DFT results

We ran DFT (PBEsol) on Sb2VZr6 (P-62m) (remark: without LO-TO splitting) and found that its highest Γ-point phonon frequency is 250 1/cm.
When hexagonal Li3Sb (+3.6% equibiaxial strain in (0001)) is calculated with DFT (PBEsol) (remark: without LO-TO splitting), the highest Γ-point phonon frequency is 425 1/cm.
When hanawaltite (Cl2Hg7O3) (-1% equibiaxial strain in (001)) is calculated with CHGNet 0.3.0 (machine-learned potential) (remark: without LO-TO splitting), the highest Γ-point phonon frequency is 401 1/cm.
We ran DFT (PBEsol) on GaIr7 (Fm-3m) (remark: without LO-TO splitting) and found that its highest Γ-point phonon frequency is 218 1/cm.
When AgScS2O8 (C2/m) is calculated with MACE-MPA-0 (machine-learned potential) (remark: without LO-TO splitting), the highest Γ-point phonon frequency is 1161 1/cm.
When BrCdCl2Rb (P4/mmm) is calculated with PET-OMAD-S+D3(BJ) (machine-learned potential) (remark: without LO-TO splitting), the highest Γ-point phonon frequency is 266 1/cm.
When Y3Mn2In3 (P-62m) is calculated with SevenNet-l3i5 (machine-learned potential) (remark: doubtful: it relaxed to a cell whose proportions differ from the given one's by over 8%; without LO-TO splitting), the highest Γ-point phonon frequency is 175 1/cm.
When B2MgS4 (I4/m) is calculated with DFT (PBEsol) (remark: without LO-TO splitting), the highest Γ-point phonon frequency is 791 1/cm.